γ′-Ni4N
functional: revPBE
cell volume per atom: 10.6 Å³/atom

CoNiC2O6 (R-3), (10-10) plane strained biaxially by -0.8%
functional: PET-OMat-S (machine-learned potential)
energy relative to the unstrained structure: 0.911 meV atom⁻¹
mean in-plane stress (negative in compression): -1.922 GPa

CuCl (I41/amd), [100] axis strained uniaxially by +2.4%
functional: DFT-PBEsol
energy relative to the unstrained structure: 0.424 meV atom⁻¹
uniaxial stress (tension positive): 0.408 GPa

La2FeTiS6 (Fm-3m), at p = 1.5 GPa
functional: DFT-PBEsol
lattice constant a: 9.040 Å
density: 5.160 g cm⁻³
mean NN distance: 2.406 Å
shortest bond length from La to its first coordination sphere: 3.197 Å
d_max from La to its first coordination shell: 3.197 Å
volumetric strain: -1.359 %

W3MoGe3Si5 (P4mm), -1.2% biaxial strain in the (001) plane
functional: PET-OMAD-S (machine-learned potential)
energy relative to the unstrained structure: 5.670 meV atom⁻¹
mean in-plane stress (negative in compression): -5.542 GPa

AlGa3As4 (Cm), Cm order with 46% unlike pairs
functional: DFT (LDA)
ΔHf: -0.34 eV atom⁻¹

cubic BaZrO3, (001) plane strained biaxially by +1.5%
functional: rigid-ion Morse (force field)
energy relative to the unstrained structure: 8.226 meV atom⁻¹
mean in-plane stress (negative in compression): 5.715 GPa

InAl6 (C2/m)
functional: PET-OMat-S (machine-learned potential)
cell volume per atom: 18.2 Å³/atom

ZrTi3Si8 (Amm2), +1.5% uniaxial strain along [100]
functional: DFT-r2SCAN
energy relative to the unstrained structure: 2.838 meV atom⁻¹
uniaxial stress (tension positive): 3.984 GPa

Nb3W3C5 (Cm), +0.8% biaxial strain in the (001) plane
functional: DFT-r2SCAN
density of states within about 0.4 eV of the Fermi energy: 0.386 states/eV per atom
energy relative to the unstrained structure: 2.033 meV atom⁻¹
mean in-plane stress (negative in compression): 3.550 GPa

PtFe (R-3m), +4.5% shear strain between [0001] and [1-100]
functional: DFT-PBEsol
net magnetization: 1.58 μB per atom
lab value: unstrained PtFe (L1_0, P4/mmm): saturation moment per atom 1.7 μB (approximate value, magnetometry)

MnPtFe6 (P4/mmm)
functional: DFT-PBEsol
remark: doubtful
net magnetization: 0.91 μB per atom

KTlBr2 (P-3m1)
functional: DFT-HSE06
calculated bandgap: 3.96 eV

YScAl4N6 (Cm)
functional: DFT-r2SCAN
hole eff. mass (directional harmonic avg.): 0.506 m₀

Nb2Cu (P4/mmm)
functional: DFT-PBEsol
ΔHf: 0.66 eV atom⁻¹

ordered Mg0.4Cd0.6Te (R3m), [0001] axis strained uniaxially by +1%
functional: DFT-PBEsol
cell volume per atom: 34.0 Å³/atom

SbVN2Cl2, isolated sheet, strained +1.6% along both in-plane axes
functional: DFT-PBEsol
mean NN distance: 2.233 Å
thickness excluding van der Waals radii: 6.088 Å
shortest bond length from Cl to its first coordination sphere: 2.601 Å
d_max from Cl to its first coordination shell: 2.838 Å

hexagonal WO3 (P6/mmm), +1.5% shear strain between [11-20] and [1-100]
functional: HSE06@PBE
calculated bandgap: 2.16 eV
lab value: WO3 (hexagonal, P6/mmm): optical gap 3.17 eV (nanostructure, hydrothermal nanosheet film grown with 20% ethanol, UV-Vis Tauc plot)

Ti5CN4 (R-3m), (0001) plane strained biaxially by +1%
functional: DFT-PBEsol
lattice constant a: 3.017 Å
lattice constant c: 36.31 Å
density: 5.351 g cm⁻³
mean NN distance: 2.115 Å
shortest bond length from N to its first coordination sphere: 2.111 Å
d_max from N to its first coordination shell: 2.143 Å

hcp Sr (P63/mmc)
functional: PET-OMAD-S (machine-learned potential)
modulus of rigidity (Hill average): 6.19 GPa
Hill-averaged Young's modulus: 15.79 GPa
E − E_fcc: 5.77 meV atom⁻¹
Poisson's ratio (Voigt–Reuss–Hill average): 0.276
polycrystalline longitudinal sound velocity: 2.675 km s⁻¹
transverse acoustic velocity vT in polycrystalline form: 1.489 km s⁻¹
lab value: Sr (Fm-3m): Young's modulus 15.7 GPa, longitudinal speed of sound 2780 m/s, or 2.78 km/s (293 K), transverse speed of sound 1520 m/s, or 1.52 km/s; Sr (fcc, Fm-3m): Poisson's ratio 0.28 (polycrystal); Sr (α (A1), Fm-3m): shear modulus 6.03 GPa (298 K)

MgZn5O6 (Cm)
functional: SevenNet-0 (machine-learned potential)
remark: without LO-TO splitting
highest Γ-point phonon frequency: 549 cm-1

ordered TiSi0.75Ge0.25 (P2/m), [100] axis strained uniaxially by -1.5%
functional: DFT-PBE
density of states within about 0.2 eV of the Fermi energy: 0.527 states/eV per atom
energy relative to the unstrained structure: 1.318 meV atom⁻¹
uniaxial stress (tension positive): -1.599 GPa

Cs2CuScCl6 (P-3m1)
functional: DFT (LDA)
remark: doubtful
hole eff. mass (directional harmonic avg.): 5.715 m₀

TiNbO4 (Cmmm), (001) plane strained biaxially by +1%
functional: DFT-PBEsol
cell volume per atom: 11.1 Å³/atom